Formula & Symmetry & Case & Functional & Remark & Result \\
\hline
huntite-type HoAl$_3$(BO$_3$)$_4$ & - & (11$\bar{2}$3)-oriented surface, terminated by 3 O, with B beneath, from the bulk band edges & r2SCAN meta-GGA & 4f levels left out & ionization potential (IP) 7.6 eV \\
monoclinic AlNbO4 & C2/m & Nb on Al's site & r2SCAN with HSE06 band edges & further charges may be stable & unpaired electron number in the q = +2 state 0.00; unpaired electron number in the q = +1 state 1; unpaired electron number in the q = -1 state 1 \\
orthorhombic Li$_2$Mg$_2$(SO$_4$)$_3$ & Pbcn, No. 60 & $\mathrm{Cu_{Mg}}$ defect & HSE06 hybrid DFT & - & (+/0) thermodynamic transition level above the valence band edge 0.00 eV; (+/0) thermodynamic transition level below the conduction band edge 7.77 eV; (0/-) thermodynamic transition level above the valence band edge 3.94 eV; (0/-) thermodynamic transition level below the conduction band edge 3.83 eV; (-/3-) thermodynamic transition level above the valence band edge 6.59 eV; (-/3-) thermodynamic transition level below the conduction band edge 1.18 eV \\
MgAl2O4 spinel & Fd-3m & N on O's site & HSE06 hybrid DFT & - & PL FWHM (300 K, electron capture, initial charge 0) 0.87 eV \\
hexagonal ScAlCO & P6$_3$mc, No. 186 & $\mathrm{Cr_{Sc}}$ defect & r2SCAN with HSE06 band edges & further charges may be stable & unpaired electron number in the q = 0 state 3 \\
monoclinic Mg$_3$Te$_2$Se & Cc, No. 9 & $\mathrm{V_{Te}}$ defect, on the 4a site, fractional coordinates 0.39, 0.25, 0.64 & DD-RSH-CAM & - & (2+/0) thermodynamic transition level above the valence band edge 2.22 eV; (2+/0) thermodynamic transition level below the conduction band edge 1.71 eV; (0/-) thermodynamic transition level above the valence band edge 3.40 eV; (0/-) thermodynamic transition level below the conduction band edge 0.52 eV; (-/2-) thermodynamic transition level above the valence band edge 3.84 eV; (-/2-) thermodynamic transition level below the conduction band edge 0.08 eV \\
LiCaUF8 & I-4 & (112) surface, ending in F over F and F, from the bulk band edges & r2SCAN+U & - & electron affinity 6.1 eV \\
BiIn2GaS6 & P21/m & (20-1) surface, ending in S over BiS & r2SCAN+rVV10 & - & E$_{surf}$ 0.4 J/m2 \\
tetragonal AgCuGa$_2$Se$_4$ & I$\bar{4}$, No. 82 & $\mathrm{Ni_{Cu}}$ defect, growth conditions giving the lowest defect formation energy & r2SCAN with HSE06 band edges & - & formation energy in the +1 charge state with the Fermi level at the valence band maximum -0.17 eV; formation energy in the 0 charge state with the Fermi level at the valence band maximum 0.44 eV; formation energy in the -1 charge state with the Fermi level at the valence band maximum 2.09 eV \\
monoclinic CuCdAlTe$_3$ & Cm, No. 8 & $\mathrm{H_{i}}$ defect & r2SCAN+rVV10 with HSE06 band edges & - & no-phonon line energy for electron trapping by the defect in charge state +1 0.81 eV; lattice relaxation energy for electron capture by the +1 charge state 0.99 eV; mean energy of the phonons coupled to electron capture by a center of charge +1 45 meV; classical activation energy for non-radiative electron capture by a centre of charge +1 0.01 eV \\
KPO2F2 & Pnma & (100) surface, ending in half a plane of F over PO2, F, K, half a plane of F and K, from the bulk band edges & HSE06 hybrid DFT & - & ionization potential (IP) 9.5 eV \\
monoclinic ordered SnSe$_{0.5}$S$_{1.5}$ & Pm, No. 6 & - & r2SCAN+rVV10 & - & layer height h from lowest to highest nucleus 3.07 angstrom; single-layer strain on separation from the parent crystal -0.2 %; bulk layer spacing d 6.05 angstrom; distance of closest approach between atoms of different layers 3.67 angstrom \\
tetragonal TiSnO$_4$ & I4$_1$md, No. 109 & (110)-oriented surface, terminated by 2 O, with TiSn beneath, from the bulk band edges & HSE06 hybrid DFT & - & ionization potential (IP) 8.7 eV \\
zircon-type ScVO4 & I41/amd & (100) surface, ending in O over ScVO2, from the bulk band edges & r2SCAN meta-GGA & - & ionization potential (IP) 8.2 eV \\
orthorhombic CaIn$_2$S$_4$ & Cccm, No. 66 & $\mathrm{In_{S}}$ defect, 8l site at (0.21, 0.93, 0), under the defect's most favorable growth conditions & r2SCAN with HSE06 band edges & further charges may be stable & defect formation energy with E$_F$ halfway between the VBM and CBM 2.18 eV \\
AgAlP2S6 & Fdd2 & P vacancy, in the growth that favours it most & r2SCAN with HSE06 band edges & - & defect formation energy with E$_F$ halfway between the VBM and CBM 2.36 eV \\